When CoNiB (Ima2, No. 46) is calculated with DFT-PBE, the density of states within about 0.2 eV of the Fermi energy is 1.068 states/eV per atom, the spin polarization near the Fermi level is -39.26 % and the largest atomic spin magnetic moment is 0.468 μB.